According to r2SCAN on HSE06 geometries, a F–N defect pair (FO–NO) in alpha-Al2O3 in R-3c (charge -1, spin 1/2, about C1 symmetry, nucleus: O with 4 Al at 1.86 to 1.90 Å, 1.87 Å from the atom with the most spin) (remark: this charge is never the stable one; the sign means little, as η is near 1) has a ¹⁷O nuclear quadrupole coupling e²Qq/h of -1.86 MHz.
According to r2SCAN, a Be–vacancy defect pair (BeAl–VN) in AlN (aluminum nitride) (N↑ − N↓ equivalent to 0 μB at q = +2 and 1 μB at q = +1) (remark: such barriers missed their lab check, and real ones can be far lower) has a Marcus barrier height for electron trapping at the defect with charge +2 of 1.48 eV, a classical activation energy for hole capture at charge +1, from the CC diagram of 0.02 eV and an E_b (Marcus), hole capture, q = +1 of 0.02 eV.
At the r2SCAN+rVV10 level, polar orthorhombic (Pca21) ZrO2 with Ti on 12.5% of the cation sites ((001) film at -2% biaxial strain, one quasi-random Zr28Ti4O64 cell, uniform polarization reversal with the polar and spacer layers swapping roles) shows a transition-state volume per cation of 32.44 Å³ and a calculated energy band gap (at the transition state) of 3.45 eV.
At the G0W0@ωB97X-D3(BJ)//ωB97X-D3(BJ) level, gaseous SnH3(OH) (name: trihydrido(hydroxo)tin) shows an IE of occupied level 1, numbered from the top with degenerate levels merged of 11.1 eV.
According to r2SCAN+rVV10//rev-vdW-DF2, adsorbed Cl atom on the Si-terminated (10-12) surface of TaSi2 carrying 5.9 preadsorbed Si per nm² (lateral cell area: 1.53 nm²) (remark: the same calculation in rev-vdW-DF2 missed its lab check on clean surfaces; the search may have missed a lower arrangement of the layer) has an E_ads (negative if bound) of -3.53 eV and a change in adsorption energy relative to the clean surface (positive = weaker binding) of 0.20 eV.
According to DD-PBE0 on HSE06 geometries, Cu on Si's site in 3C-SiC in F-43m (3C polytype, charge +1, spin 1, about C3v symmetry, nucleus: C with 3 Si at 1.89 Å and 1 Cu at 2.03 Å, 2.03 Å from the atom with the most spin) has an isotropic HFCC for ¹³C of 1.92 MHz, a dipolar part of the ¹³C hyperfine interaction, (A∥ − A_iso)/2 of -1.37 MHz and a N↑ − N↓ in the atom's Voronoi cell of 0.020 electrons.
According to r2SCAN ΔSCF on r2SCAN+rVV10 geometries, a surface Hf atom (bonded to 5 O and 2 F, and to F of the adsorbate; 1.3 Å below the adsorbate-free surface's top heavy atom) beside reacted NF3 (split into NO (with O from the slab, with no bond to the surface) and 3 × F (on Hf)) on fluorinated monoclinic HfO2(001), with 7.6 bridging F per nm² (coverage 0.95 per nm²) (remark: its lab check passed, but had no case like this; one of several forms of this termination; the surface is metastable, as it has a lower form; its calibration, in a metal, may not carry over; other products may be lower; less sure for a transition metal in a compound) has a Hf 4f7/2 core-level binding energy (CLBE, from the surface's pre-adsorption vacuum level, aligned to one measured peak) of 23.04 eV.
According to r2SCAN molecular dynamics, the recoil ejection of Mo from the surface of initially bare Mo(110), then modified (added F: 1.2 per nm²) (kick along the outward normal to the Mo atom, which has 10 Mo-Mo and 1 Mo-F bonds to the surface and lies 1.48 Å below the highest atom, 0.84 nm² cell at 0 K, one trajectory after a recoil of 8.21 eV) has an increase in potential energy at t = 14.31 fs of 1.06 eV, an increase in potential energy at t = 26.78 fs of 2.15 eV, an increase in potential energy at t = 43.57 fs of 3.21 eV, an increase in potential energy at t = 62.48 fs of 4.54 eV, an increase in potential energy at t = 82.1 fs of 5.30 eV and an increase in potential energy at t = 108.25 fs of 6.37 eV.
According to r2SCAN+rVV10, a shorted capacitor of wurtzite Al0.67Sc0.33N (0001) between Ti-ended TiN(111) electrodes (8 cation planes thick, ordered alloy with zigzag chains of the rarer cation, rock-salt TiN strained to fit the film, abrupt single-domain model, polarized from bottom to top, with one added N atom in the layer of cation plane 2 from the bottom, one per 55 Å², neutral cell, planes counted from the interface that the polarization points away from) (remark: not checked against measurements; the electrode is strained by up to 5.6%) has an out-of-plane polar cation–anion displacement δ_z in cation plane 7 of 0.51 Å and an out-of-plane polar cation–anion displacement δ_z in cation plane 8 of 0.55 Å.
According to harmonic transition-state theory on rev-vdW-DF2, the reaction C2H5* → CH3CH* + H* on Al/Cu-terminated η2-CuAl(001) (axes b < c < a) (remark: this method missed its lab check on barriers) has a 200 °C forward rate constant, log10(k/s⁻¹) of -4.1, a 300 °C forward rate constant, log10(k/s⁻¹) of -1.2, a 400 °C forward rate constant, log10(k/s⁻¹) of 0.8 and a log10 k_b (s⁻¹ per site, unit coverages) at 300 °C of 3.0.
According to r2SCAN + T-matrix and Boltzmann transport, N-site H (HN) in beta-Si3N4 (N(2c, on the C₃ axis) site, charge -2, H displaced off the site into an interstitial-plus-vacancy-like configuration, without free-carrier scattering, averaged over directions) (remark: this method missed its lab check on dopants that give free carriers; the defect's scattering is probably a little low; this method makes the pure crystal's conductivity far too high) has a κ_ph (T = 300 K, n_def = 1 × 10¹⁷ cm⁻³) of 205 W m⁻¹ K⁻¹, a κ_L at room temperature with 1 × 10¹⁸ defects/cm³ of 201 W m⁻¹ K⁻¹, a lattice thermal conductivity at room temperature for a defect concentration of 1 × 10¹⁹ cm⁻³ of 177 W m⁻¹ K⁻¹, a κ_L at room temperature with 1 × 10²⁰ defects/cm³ of 97.8 W m⁻¹ K⁻¹ and a lattice thermal conductivity (LTC) with 1 × 10^21 defects/cm^3 at room temperature of 35.2 W m⁻¹ K⁻¹.
According to r2SCAN, the 12 O atoms (those within 4 Å of the defect) at interstitial H (charge -1; as H on metal; nearest metals In at 1.9 Å, In at 1.9 Å, Ga at 2.6 Å, In at 3.2 Å and Ga at 3.3 Å) in amorphous indium gallium oxide with an atomic In:Ga ratio of 2:1 (remark: not checked against measurements; a learned potential made the glass; usually not the lowest form at this charge; includes a lasting rearrangement of the glass; without the cell's charged background, about 0.2 eV higher per unit of positive charge) has an average initial-state O 1s BE shift vs. the same atoms in the defect-free cell of -0.03 eV.
At the r2SCAN level, Al-site Cd (CdAl) in Al7BN8 in Cm (alloy with ordered site occupancy, 4b crystallographic site with 4 adjacent nitrogen atoms, 1.90 Å away on average) (remark: this charge state isn't settled) shows a d_min(Cd–N), q = -1 of 2.15 Å and a magnitude of the Cd displacement from its lattice site for defect charge -1 of 0.07 Å.
At the r2SCAN on HSE06 geometries level, Al on Zr's site next to Al on Zr's site in HfZrO4 in Pc (polar orthorhombic phase, Hf and Zr in alternate (001) planes, charge -1, spin 1/2, about C1 symmetry, nucleus: O with 1 Al at 1.86 Å, 1 Hf at 2.14 Å and 1 Zr at 2.29 Å, 2.85 Å from the atom with the most spin) (remark: this charge is never the stable one; in a test radical the isotropic part was over 25% off the all-electron value) shows a ¹⁷O isotropic hyperfine coupling constant of -8.61 MHz and a ¹⁷O anisotropic HFCC A_aniso (A∥ = A_iso + 2A_aniso) of -7.34 MHz.
According to ωB97X-D3(BJ), gaseous YCl3(py)⁺ (doublet, cation of: trichloro(pyridine)yttrium) has an energy of zero-point vibrations of 2.577 eV.
According to DD-r2SCAN, a N–vacancy defect pair (NO–VGa) in β-Ga2O3 (with the Ga site 4-coordinated by O (⟨d⟩ = 1.84 Å) and the O site 3-coordinated by Ga (⟨d⟩ = 1.91 Å), net spin moment 1 μ_B at q = +3, 0 μ_B at q = +2, q = +2 metastable) (remark: one charge is never the lowest (negative U); the same atoms are lower as another defect; it has rearranged away from the named sites; such barriers missed their lab check, and real ones can be far lower) has a classical barrier to electron trapping by the defect in charge state +3, from configuration-coordinate curves of 0.11 eV and a Marcus barrier height for electron trapping at the defect with charge +3 of 0.10 eV.
At the r2SCAN level, interstitial B at the coincidence interface of Si-terminated CoSi2(111) with Ta-terminated WC-type TaN(0001) (one solute atom per 0.86 nm², matched at 7:12 surface cells, rotated by 10.9°, TaN strained by -2.2% and -2.2%) (remark: not checked against measurements; an idealized interface, with no sites tried inside the TaN; it's nearly two separate defects in one place; on the faces it's nearly two separate defects; the conductor would break within itself first) shows a free-surface segregation energy from its most stable form, which pushes one Co off its site into an interstice, in bulk CoSi2 (negative if bound) (solute on the CoSi2 fracture surface) of -0.72 eV.
At the r2SCAN on HSE06 geometries level, a Nb–O defect pair (Nb_Zr–O_i) in monoclinic ZrO2 in P21/c (charge -2, spin 1/2, about C1 symmetry, nucleus: Zr with 7 O at 2.05 to 2.38 Å, 3.42 Å from the atom with the most spin) (remark: hardly checked against measurements for such a metal; the isotropic part is numerically unsure by about 3 MHz; the isotropic part lacks core polarization; in a test radical the isotropic part was over 25% off the all-electron value) shows an a_iso(⁹¹Zr) of -4.41 MHz.
According to B3LYP-D4/C-PCM with no outer waters, [Y(C3H3O4)(H2O)7]²⁺ in aqueous solution (square antiprismatic, singlet, ligand bound by 1 carboxyl O, protonated at carboxyl O; ligand, in any protonation state: malonate) has a distance from the most positive H to its bonded O atom of 0.978 Å, an E_ZPE of 622.0 kJ mol⁻¹ and a CN of Y of 8.
At the optB88-vdW//rev-vdW-DF2 level, the reaction Rh(MeCp)(chd)* → Rh(cyclo[C(CH2)CHCHCHCH])(chd)* + H* on Rh(100) (chd: 1,3-cyclohexadiene) (remark: the same calculation in rev-vdW-DF2 missed its lab check) shows a transition-state energy relative to the gas-phase reactant of -1.31 eV.
According to LAK on r2SCAN geometries, a Zn atom (bonded to 4 O; 3.67 Å from the defect) at an O vacancy with one H 3.7 Å away (charge +1; as H on metal; the missing O was bonded to 3 In and 2 Zn; the metals nearest to the vacant site are Zn at 2.2 Å, In at 2.2 Å, In at 2.3 Å, In at 2.5 Å and Zn at 2.5 Å) in amorphous In-Ga-Zn-O (In:Ga:Zn = 2:1:3) (remark: such values missed their lab check; a learned potential made the glass) has a C_Q(⁶⁷Zn) of 26.3 MHz.
According to HSE06, near-interfacial O_i defect in an a-HfO2/a-SiO2 stack (1.3 Å deep in a-HfO2 from interface 1, 3 Hf bonded in charge state +1, 1 Hf + 1 Si bonded in charge state -2) (remark: one site in one model; its depth differs with its charge) has a net spin polarization N↑ − N↓ in charge state -1 of 1 Bohr magnetons, a shortest bond length of the O atom, to Si, charge state -1 of 1.591 Å, an IAO partial charge on O (charge state -1) of -0.84 e and a Hirshfeld spin on the main spin-bearing atom, O, q = -1 of 0.57 Bohr magnetons.
At the transition-state theory with Eckart tunneling on r2SCAN-D4//ωB97X-D3(BJ) level, the gas-phase ligand exchange SiF4 + SiH2Cl2 → SiHF3 + SiHCl2F (remark: not checked against measurements) shows a log10 of the bimolecular rate constant in cm³/(molecule·s) at 100 °C (high-pressure limit) of -36.8, a log10 of the bimolecular rate constant in cm³/(molecule·s) at 200 °C (high-pressure limit) of -32.0, a log10 of the bimolecular rate constant in cm³/(molecule·s) at 300 °C (high-pressure limit) of -28.8 and a log10 of the bimolecular rate constant in cm³/(molecule·s) at 400 °C (high-pressure limit) of -26.6.
According to LAK on r2SCAN geometries, an In atom (neighbours O at 2.07, 2.13, 2.15, 2.17 and 2.17 Å; nearest metal Ga at 3.08 Å; 3.81 Å from the defect) at interstitial H (charge +1; as a hydroxyl; nearest metals Zn at 2.6 Å, In at 2.6 Å, In at 2.7 Å, Zn at 2.9 Å and Ga at 3.2 Å) in amorphous InGaZnO4 cooled from the melt at 270 K/ps (remark: such values missed their lab check, which had only other elements; a learned potential made the glass; includes a lasting rearrangement of the glass) has an indium-115 quadrupolar coupling C_Q of 167 MHz and an asymmetry η_Q of the quadrupole coupling tensor of 0.25.
According to B3LYP-D4/C-PCM with 12 explicit outer waters, [Zn(C5H10NO2S)(H2O)3]+ in water (octahedral, singlet, ligand bound by 1 amine N, 1 carboxyl O and 1 thioether S; ligand, in any protonation state: L-methioninate) has an average Zn–N(amine) bond length of 2.112 Å, a mean zinc–carboxyl oxygen bond length of 2.132 Å, a mean bond length from Zn to the ligand's thioether S of 2.590 Å, an average Zn–OH₂ bond length of 2.156 Å, a number of H-bonds donated to outer-shell waters of 8 and a number of H-bonds accepted by the solute from the outer waters of 4.
At the rev-vdW-DF2 on r2SCAN+rVV10 geometries level, one O atom on free-standing graphene with a divacancy whose 4 rim atoms each carry one H (remark: r2SCAN+rVV10 missed the one such barrier measured; a trap on the path costs more to leave; only between two bound sites, not for getting free; partly strain, at r2SCAN+rVV10's lattice constant) shows a penetration barrier through the sheet from the landing site of 0.91 eV.
At the PBEsol level, polar orthorhombic (Pca21) Hf0.5Zr0.5O2 with Tm on 12.5% of the cation sites and compensating vacancies on 3.12% of the O sites (stress-free, one quasi-random Hf14Zr14Tm4O62 cell, single domain, axis 1 the long one and 3 along the polarization as counted from fluorite) (remark: not checked against measurements) shows a stiffness coefficient C11 of 326 GPa, a stiffness coefficient C22 of 371 GPa, a stiffness coefficient C33 of 375 GPa, a stiffness coefficient C23 of 131 GPa, a stiffness coefficient C13 of 115 GPa and a stiffness coefficient C12 of 142 GPa.
According to r2SCAN, P trapped at a vacancy of W in WSi2 (tungsten silicide) in I4/mmm (P with 7 Si and 1 W neighbors) (remark: rough, from a coarse k-mesh) has a trace of the relaxation volume tensor of 6.6 Å³.
At the PBEsol ΔSCF on HSE06 geometries level, a Si atom (bonded to 3 Si at 2.35 to 2.42 Å; 0.0 Å from the defect's centre; 0.4 Å into the Si from the Si/SiO2 interface at the channel's lower face) at a Si dangling bond (backed by three Si) (charge -1; 0.4 Å into the Si from the Si/SiO2 interface at the channel's lower face) in a stack of ZrO2 on Si(001) with an interfacial SiO2 layer (remark: atoms' shifts narrowly missed their lab check; one small model of the interface; the frozen core made Si's shifts 12% too large in test molecules) shows a ΔE_B(Si 2p) relative to the same atom in the defect-free system of -1.17 eV, an initial-state contribution to the Si 2p core-level shift relative to the same atom without the defect of -0.90 eV and a final-state term of ΔE_B(Si 2p) relative to the same atom in the defect-free model of -0.27 eV.
According to PBEsol on r2SCAN geometries, vacancy-mediated migration of Pd in V2N (vanadium nitride) in P-31m (substitutional on the V site, paired with a V vacancy, chemical potentials limited by the elemental phases or spontaneous vacancy formation, competing compounds neglected) (remark: the same calculation in r2SCAN missed its lab check; diffusion in real samples may be far faster) has an activation energy of diffusion with equilibrium vacancies, V-rich of 5.37 eV and an activation energy of diffusion with equilibrium vacancies, N-rich of 3.69 eV.
At the rev-vdW-DF2 level, an ordered monolayer of the thiol C4H10S (R-SH → RS* + H*, R = butyl, H* on a surface anion) on bare RuO2(110) (2.55 molecules per nm², 1 per cell) (remark: this kind of calculation missed its lab check; r2SCAN+rVV10's magnetism here may be an artefact; such changes were mostly too negative; without spin, though the layer may be magnetic) shows a work function shift relative to the uncoated surface of -0.92 eV.
According to r2SCAN ΔSCF on r2SCAN+rVV10 geometries, a surface Ga atom (bonded to 3 As, and to N of the adsorbate; 0.2 Å below the adsorbate-free surface's top heavy atom) beside intact adsorbed SiMe3(NHSiMe3) on clean (110) surface of GaAs (surface coverage 0.74 nm⁻²) (remark: its lab check passed, but had no case like this) has a binding energy offset of the gallium 2p3/2 photoemission peak from the substrate's own peak of 0.19 eV, an initial-state term of ΔE_B(Ga 2p3/2) relative to the substrate line of -0.09 eV and a final-state term of ΔE_B(Ga 2p3/2) relative to the substrate peak of 0.28 eV.